When Pd vacancy in Pd2Al3 (space group P-3m1) is calculated with r2SCAN + transition-state theory with r2SCAN vibrations (remark: this method missed its lab check on diffusion in compounds; a lower path may exist), the log10 of the defect diffusion coefficient along the c axis in cm²/s at 300 °C is -21.7.

When Ga impurity at the Σ5 (310)[001] symmetric tilt grain boundary in face-centered cubic Cu (area per solute atom of 0.81 nm²) is calculated with r²SCAN (remark: not checked against measurements), the segregation energy to the free surface, referenced to a substitutional solute in bulk Cu, without solute migration to another surface site after cleavage (negative favours segregation) is -0.46 eV.

We ran LDA on PBEsol geometries on randomly located aluminum vacancy defects (V_Al) in AlAu (space group P2₁/m, no. 11) (12% of Al sites, equivalent to 6.0 per 100 total lattice sites) (remark: the perfect host distorts too; a cell changed shape, which a film might not allow) and found that its density of states at the Fermi level is 0.26 states/(eV atom).

We ran ωB97M-V//ωB97X-D3(BJ) on the gas-phase electron-impact dissociative ionization Cu(allyl) + e⁻ → Cu⁺ + allyl + 2e⁻ (remark: not checked against measurements) and found that its thermodynamic threshold energy at 0 K is 9.49 eV.

When Ge on Si's site next to interstitial F in diamond cubic Si (space group Fd-3m) (charge -1, atom: Ge with 4 Si at 2.40 to 2.48 Å, part of the defect) is calculated with HSE06 ΔSCF on r2SCAN geometries (remark: such values missed their lab check; one k-point can split like atoms by about 0.3 eV), the Ge 2p core-level binding energy shift relative to substitutional Ge on the Si site in charge state 0 is -0.62 eV.

We ran LAK on r2SCAN geometries on a Zn atom (neighbours O at 1.93, 1.99 and 2.02 Å; nearest metal In at 2.80 Å; 1.91 Å from the defect) at an O vacancy (charge +1; the missing O was bonded to 4 Zn; nearest metals Zn at 1.9 Å, Zn at 1.9 Å, Zn at 2.0 Å, Zn at 2.4 Å and Zn at 3.4 Å) in amorphous In-Zn oxide (In:Zn = 1:2) (remark: a learned potential made the glass; it may ionize in a larger cell; this form is never the stable one in HSE06) and found that its s-channel spin population in the atom's projector augmented-wave sphere is 0.023 electrons, its p-projected spin density integrated over the atomic PAW sphere is 0.023 electrons and its n_d↑ − n_d↓ in the atom's PAW sphere is 0.007 electrons.

When defect complex of an oxygen vacancy and an added sulfur atom near the a-HfO₂/a-In₂O₃ heterointerface (1.0 Å into the a-HfO₂ from interface 1) is calculated with HSE06 (remark: one site in one model), the net spin moment, q = +4 is 0.00 μ_B, the nearest-neighbor distance of the S atom, to O, charge state +4 is 1.539 Å and the partial charge of the sulfur atom from intrinsic atomic orbitals, charge state +4 is 0.98 e.

When a nearest-neighbor Hᵢ–Hᵢ pair in wurtzite BeO (charge state 0) is calculated with r²SCAN (remark: such values missed their lab check), the oxygen 1s initial-state chemical shift in binding energy, referenced to the perfect lattice and averaged over the 3 atoms in the lower-valued of 2 distinct sets lying 2.0 Å from the centre of the defect is -0.16 eV and the initial-state ΔE_B(O 1s) w.r.t. perfect crystal (avg. of 3 atoms at r = 2.0 Å from defect center, higher-valued of 2 site types at this r) is 0.04 eV.

We ran r2SCAN+rVV10 on the polar o-phase of Hf₀.₅Zr₀.₅O₂ (Pca2₁) ((111) growth plane, -2% biaxial strain, disorder represented by a single quasi-random Hf₁₆Zr₁₆O₆₄ supercell) and found that its V per cation is 32.72 Å3, its ⟨δ_polar⟩ of the anions from fluorite sites is 0.300 Å and its mean in-plane stress (tensile positive) is -8.8 GPa.

We ran PBE0-D3(BJ)/SMD//B3LYP-D4 on the aqueous cleavage of the Si-O bond of SiF2-O in the ring SiF2O(SiH2O)3 (a cluster model of SiO2) by OH⁻ (with 3 extra explicit water molecules and 1 M etchant, via an associative route) (remark: this method missed its lab check) and found that its complexation free energy at 25 °C (reactant complex minus separated reactants) is 34.6 kJ mol⁻¹, its free energy of TS1 (Si–O formation with H transfer) relative to the isolated reactants at 25 °C is 43.7 kJ mol⁻¹, its ΔG(INT) vs. separated reactants (adduct, 25 °C) is -48.6 kJ mol⁻¹, its Gibbs free energy of TS2 (Si–O bond cleavage) relative to the separated reactants at 25 °C is 8.2 kJ mol⁻¹ and its ΔG of the product complex vs. separated reactants (25 °C) is -41.5 kJ mol⁻¹.

We ran ωB97M-V/SMD//B3LYP-D4 with no outer waters on [ZrBr(OH)₃(H₂O)₂] in water (S = 0 state in a distorted octahedral environment) and found that its IAO-derived charge on the zirconium atom is 1.60 e, its IAO charge q(Br) of the ligand atom is -0.61 e, its average IAO charge per hydroxide ligand is -0.44 e, its mean IAO partial charge on the H₂O ligands is 0.16 e and its net atomic charge of the most positive H from IAO population analysis is 0.439 e.

When the gas-phase ion-pair formation e⁻ + GeCl2(thf) → GeCl2⁻ + THF⁺ + e⁻ (thf: tetrahydrofuran) is calculated with PBE0-D3(BJ)//ωB97X-D3(BJ) (remark: not checked against measurements), the thermodynamic threshold energy at 0 K is 8.36 eV.

When the elementary step CH₃CHCHC(CH₃)O* + * → CH₃CCHC(CH₃)O* + H* on Mo(110) is calculated with RPBE//rev-vdW-DF2 (remark: not checked against measurements), the reaction energy with each species adsorbed separately is -0.73 eV.

When Pca2₁ ZrO₂ with 6.25% Sc on cation sites and 3.12% F on anion sites (zero stress, one Zr₃₀Sc₂O₆₂F₂ SQS supercell, coherent switching path through the t-phase) is calculated with LDA (remark: not checked against measurements), the activation barrier for ferroelectric switching is 41.3 meV per formula unit, the ΔE between final and initial polarization states, E_final − E_initial, with dopants kept on their original sites is 6.6 meV per formula unit and the spontaneous polarization P_s (half the switched charge along c) is 53.4 μC/cm2.

We ran r²SCAN on Si on Ga's site next to interstitial H in β-Ga2O3 (space group C2/m) (charge 0, at a 4-fold site of Ga, C1 symmetry, local vibrational mode: the 3rd highest of 5, a bend or wag of H across its bonds to Si and Ga) and found that its H→D isotope shift of the defect's harmonic vibrational frequency is -306.8 cm-1 and its harmonic H/D frequency ratio with the defect's H replaced by D is 1.342.

When interstitial C in Rh (space group Fm-3m) (most stable site, C next to 6 Rh, C taken from CH4 with release of H2) is calculated with PBEsol on rescaled r2SCAN geometries (remark: the same calculation in r2SCAN missed its lab check on heats of solution), the heat of solution without zero-point correction is 2.25 eV and the solution energy E_sol with r²SCAN ZPE is 1.71 eV.

We ran r2SCAN+rVV10 on orthorhombic (oIII, Pca2_1) Hf₀.₅Zr₀.₅O₂ with 1.56% of its oxygen sites left vacant without charge compensation ((111) thin film under -2% epitaxial strain, equal biaxial, one Hf₁₆Zr₁₆O₆₃ SQS supercell, single-domain, Cartesian 1 along the longest lattice vector of the polar cell, 3 along +P with fluorite as the zero of polarization) (remark: not checked against measurements) and found that its stiffness matrix element C44 is 96 GPa, its stiffness matrix element C55 is 103 GPa and its stiffness matrix element C66 is 143 GPa.

We ran r2SCAN+rVV10 on polar orthorhombic (Pca21) ZrO2 ((001) film at -2% biaxial strain, uniform polarization reversal through the tetragonal structure) (remark: not checked against measurements) and found that its activation barrier for ferroelectric switching is 46.6 meV per formula unit and its spontaneous polarization P_s (half the switched charge along c) is 60.7 μC/cm2.

When the gas-phase dissociation MoCp(OMe)⁺ → MoCp + OCH3⁺ (rearranged) is calculated with ωB97M-V//ωB97X-D3(BJ) (remark: not checked against measurements), the reaction energy for dissociation at 0 K is 6.01 eV.

We ran ωB97M-V//ωB97X-D3(BJ) on the gas-phase dissociation InMe3(OH2)⁻ (in loosely held pieces) → InMe2(OH2)⁻ (as loosely held pieces) + CH3 (remark: not checked against measurements) and found that its reaction energy for dissociation at 0 K is 1.64 eV.

We ran LDA on perovskite LaLuO3 ((001) film at -1% biaxial strain, space group P21/m, pseudocubic axes a ≤ b, single domain at 0 K and fixed strain) (remark: not checked against measurements) and found that its lowest principal static dielectric constant is 24.0, its intermediate principal component of the diagonalized static dielectric tensor is 29.2 and its static relative permittivity ε_r (maximum principal value) is 33.4.

We ran r2SCAN+rVV10 on cerium-doped Hf₀.₅Zr₀.₅O₂, monoclinic P21/c polymorph, 6.25% cation-site doping (epitaxially strained to the (111) plane of the polar phase at +3% biaxial strain, in its own lowest-energy orientation, single Hf₁₅Zr₁₅Ce₂O₆₄ SQS) and found that its ECN(Ce) is 6.6, its average first-shell bond length of Ce is 2.256 Å, its ECN(Hf) is 6.7, its average first-shell bond length of Hf is 2.134 Å, its ECN(Zr) is 6.7 and its average first-shell bond length of Zr is 2.147 Å.

We ran rev-vdW-DF2 on the dissociation of SiH₃OCH(CH₂N(CH₃)₂)(CH₃)* into dmap* and SiH₃* on the Si-terminated NiSi₂(111) surface (dmap: 1-dimethylamino-2-propoxide) (remark: it probably has a faster way to split) and found that its r(O···Si) of the scissile bond in the transition structure is 1.85 Å, its TS imaginary mode frequency with a frozen slab (absolute value) is 158 cm-1, its q_Bader(ads) at the TS is -0.35 e and its zero-point energy correction to the forward activation energy is -0.03 eV.

When the gas-phase dissociative ionization e⁻ + tBuCHO → (CH3)2CCHO + CH3⁺ + 2 e⁻ (parent molecule: 2,2-dimethylpropanal) is calculated with PBE0-D3(BJ)//ωB97X-D3(BJ), the thermodynamic threshold energy at 0 K is 12.95 eV.

We ran HSE06 ΔSCF on r2SCAN+rVV10 geometries on a Si atom (in C6H15O3Si; bonded to 3 O, and to O of the surface) of the adsorbed product of the step O-H* + Si(OEt)4 → O-Si(OEt)3* + EtOH on hydroxylated α-Al2O3(0001), with 15.3 bridging OH per nm² (coverage 0.73 per nm²) (remark: its lab check passed, but had no case like this; the product may have lower forms) and found that its Si 2p3/2 XPS peak position on a binding-energy scale zeroed at the adsorbate-free surface's vacuum level and calibrated with one measured line is 106.84 eV.

We ran PBEsol ΔSCF on r2SCAN+rVV10 geometries on a surface Ni atom (bonded to 6 Al and 3 Ni, and to W of the adsorbate; 0.3 Å below the adsorbate-free surface's top heavy atom) beside intact adsorbed WF6 on bare NiAl(110) (coverage 1.08 per nm²) (remark: its lab check passed, but had no case like this; partly dissociated, with a bond stretched by over 18%; may be in another magnetic state; at best metastable, as a reacted form is lower) and found that its Ni 2p3/2 XPS peak position on a Fermi-referenced binding-energy scale calibrated with one measured line is 853.14 eV and its binding energy offset of the nickel 2p3/2 photoemission peak from the substrate's own peak is 0.26 eV.

When CHCN on N/Ti-terminated TiN(100) is calculated with rev-vdW-DF2 (remark: this method missed its lab check), the formation energy referenced to gas-phase CH₄, NH₃ and H₂ is 3.58 eV.

We ran detailed balance with unit sticking on optB88-vdW//rev-vdW-DF2 on N₂ on Hf/N-terminated HfN(100) (remark: the same calculation in rev-vdW-DF2 missed its lab check on binding energies; the program warned about an electronic state) and found that its log₁₀ of the desorption rate coefficient in s⁻¹ at 200 °C is 7.4, its log₁₀ of the desorption rate coefficient in s⁻¹ at 300 °C is 8.7 and its log₁₀ of the desorption rate coefficient in s⁻¹ at 400 °C is 9.5.

We ran LDA on an α-In2Se3-type monolayer of In2S3 in its polar form (the polar form is taken with its fourfold metal below and sixfold above, in an applied vertical field D/ε0, positive upward, atoms held fixed) (remark: not checked against measurements) and found that its out-of-plane electronic polarisability per unit area over ε_0 (gradient of the potential step against field) is 7.79 Å.

When the elementary step CFO* + * → CO* + F* on Ru(0001) is calculated with RPBE//rev-vdW-DF2 (remark: not checked against measurements), the reaction energy with each species adsorbed separately is -1.11 eV.

We ran r2SCAN+rVV10 on the reaction In-O + HF → In-F + H-O of one molecule with one In-O bond in amorphous In2O3 (at one 2.14 Å bond picked as typical, with the attacked In bonded to 6 O, and the leaving O to 3 In at angles of 100° and 118° to the bond) (remark: a learned potential made the glass; other bonds change too; the molecule falls apart with no barrier; the attacked bond doesn't fully break) and found that its zero-point vibrational energy correction to the reaction energy (isolated molecule and bare glass as reactants) is 0.10 eV.

When H loss from CH₃CH₂CH* to give CH₃CH₂C* and H* on the Si-terminated (101̄1) facet of hexagonal-phase MoSi₂ is calculated with r2SCAN+rVV10//rev-vdW-DF2 (remark: the same calculation in rev-vdW-DF2 missed its lab check), the forward barrier E_a,fwd, referenced to the adsorbed reactant is 0.89 eV.